| crystal | system | functional | remark | E_vac − E_VBM [eV] |
|---|---|---|---|---|
| W2S3Te | vanadium incorporated on the W sublattice (next to 5 S and 1 Te) in a sheet, 1 of 12 replaced | HSE06 hybrid DFT | doubtful | 5.98 |